Simulation summary

Task: estimate the r2SCAN+rVV10 result for Cs3Ce3YS8 (space group R-3m).
Answer: magnetic moment on the cerium atom 0.71 μ_B

Task: estimate the r2SCAN+rVV10 result for Cs2NaGdP2 (space group Ibam).
Answer: magnetic moment on the gadolinium atom 7.02 μ_B and magnetic moment on the phosphorus atom -0.06 μ_B

Q: What does r²SCAN give for TaCo5 (space group Cmmm)?
A: The magnetic moment on the tantalum atom is -0.30 μ_B.

Q: What does r2SCAN+rVV10 give for monoclinic calcium silver chloride Ca$_{5}$AgCl$_{12}$ (space group No. 12)?
A: The magnetic moment on the silver atom is 0.40 μ_B.

Task: estimate the r²SCAN result for UPu6O12 (space group R-3).
Answer: magnetic moment on the uranium atom 1.05 μ_B and magnetic moment on the plutonium atom 4.19 μ_B

Q: What does r²SCAN give for orthorhombic tantalum cobalt boride TaCoB (space group No. 62)?
A: The magnetic moment on the cobalt atom is 0.37 μ_B.

Task: estimate the r2SCAN+U+rVV10 result for triclinic potassium silver copper chloride KAg$_{2}$CuCl$_{6}$ (space group No. 1).
Answer: magnetic moment on the copper atom 0.58 μ_B

Q: What does r2SCAN+rVV10 give for orthorhombic TiSbSe$_{3}$ (space group No. 62)?
A: The magnetic moment on the titanium atom is 0.78 μ_B and the magnetic moment on the antimony atom is 0.03 μ_B.

Q: What does r²SCAN give for cubic intermetallic VAl$_{12}$ (space group No. 204)?
A: The magnetic moment on the vanadium atom is 1.26 μ_B.

Task: estimate the r2SCAN+rVV10 result for rhombohedral Ta$_{2}$VSe$_{4}$S$_{2}$ (space group No. 160).
Answer: magnetic moment on the vanadium atom 1.12 μ_B

Task: estimate the r²SCAN result for rhombohedral intermetallic ScZrVNi$_{3}$ (space group No. 160).
Answer: magnetic moment on the zirconium atom 0.05 μ_B, magnetic moment on the vanadium atom 0.79 μ_B and magnetic moment on the nickel atom 0.22 μ_B

Q: What does r²SCAN give for KCuMnSe3 (space group P21/m)?
A: The magnetic moment on the copper atom is -0.07 μ_B and the magnetic moment on the manganese atom is 3.56 μ_B.

Q: What does r2SCAN+rVV10 give for cubic rubidium lithium gadolinium chloride Rb$_{2}$LiGdCl$_{6}$ (space group No. 225)?
A: The magnetic moment on the gadolinium atom is 6.94 μ_B.

Task: estimate the r2SCAN+U+rVV10 result for Rb2NaVI6 (space group C2/m).
Answer: magnetic moment on the vanadium atom 2.03 μ_B

Task: estimate the r²SCAN result for tetragonal intermetallic Fe$_{3}$Co (space group No. 129).
Answer: magnetic moment on the cobalt atom 2.01 μ_B

Q: What does r2SCAN+U give for trigonal potassium strontium neptunium chloride KSrNpCl$_{6}$ (space group No. 163)?
A: The magnetic moment on the neptunium atom is 3.70 μ_B.

Q: What does r²SCAN give for tetragonal intermetallic Co$_{4}$Ni$_{4}$Ir (space group No. 139)?
A: The magnetic moment on the cobalt atom is 2.02 μ_B, the magnetic moment on the nickel atom is 0.77 μ_B and the magnetic moment on the iridium atom is 0.77 μ_B.

Task: estimate the r2SCAN+rVV10 result for LiCl2F8 (space group C2/c).
Answer: magnetic moment on the chlorine atom 0.11 μ_B

Task: estimate the r²SCAN result for tetragonal Eu$_{2}$TeF$_{2}$ (space group No. 139).
Answer: magnetic moment on the europium atom 6.75 μ_B and magnetic moment on the tellurium atom -0.06 μ_B

Task: estimate the r²SCAN result for Ca3NpPu2N6 (space group C2/m).
Answer: magnetic moment on the neptunium atom 2.23 μ_B and magnetic moment on the plutonium atom 3.91 μ_B

Q: What does r²SCAN give for FeNi4Rh4 (space group I4/mmm)?
A: The magnetic moment on the iron atom is 3.18 μ_B, the magnetic moment on the nickel atom is 0.89 μ_B and the magnetic moment on the rhodium atom is 0.79 μ_B.

Experimentally, EuTe (Fm-3m) has an ordered moment of 6.94 μB (NaCl type, for Eu, extrapolated to 0 K).
Task: estimate the r2SCAN+rVV10 result for rock-salt EuTe (space group Fm-3m).
Answer: magnetic moment on the europium atom 6.89 μ_B and magnetic moment on the tellurium atom -0.07 μ_B

Task: estimate the r2SCAN+rVV10 result for C18H20CuN6O14 (space group P-1).
Answer: magnetic moment on the copper atom 0.68 μ_B

Q: What does r²SCAN give for tetragonal intermetallic Y$_{3}$ScZn$_{2}$ (space group No. 123)?
A: The magnetic moment on the scandium atom is 0.76 μ_B.

Q: What does r²SCAN give for cubic Ba$_{6}$CmO$_{8}$ (space group No. 225)?
A: The Cm magnetic moment is 5.61 μ_B.

Q: What does r²SCAN give for tetragonal intermetallic NiPdPtAl (space group No. 119)?
A: The magnetic moment on the nickel atom is 0.59 μ_B.

Task: estimate the r2SCAN+U result for Zr2MoO6 (space group P-1).
Answer: magnetic moment on the molybdenum atom 1.15 μ_B

Task: estimate the r2SCAN+U+rVV10 result for Li2TlMnCl6 (space group P-1).
Answer: magnetic moment on the manganese atom 3.81 μ_B

Q: What does r²SCAN give for tetragonal rubidium thallium neptunium fluoride RbTl$_{2}$NpF$_{8}$ (space group No. 119)?
A: The magnetic moment on the neptunium atom is 1.83 μ_B.

Q: What does r²SCAN give for orthorhombic intermetallic MoNi$_{5}$Pt$_{6}$ (space group No. 71)?
A: The magnetic moment on the molybdenum atom is -0.10 μ_B.

Task: estimate the r²SCAN result for monoclinic intermetallic Fe$_{4}$Pd$_{2}$Pt$_{3}$ (space group No. 12).
Answer: magnetic moment on the palladium atom 0.31 μ_B

Task: estimate the r²SCAN result for Rb3EuF7 (space group Cm).
Answer: magnetic moment on the europium atom 5.47 μ_B